formula  method  remark  thermochemical threshold energy at 0 K [eV]
CO⁺ + NbCl5 + 2e⁻ fragmentation channel of gas-phase NbCl5(CO) under electron impact  r2SCAN-D4//ωB97X-D3(BJ)  not checked against measurements  14.21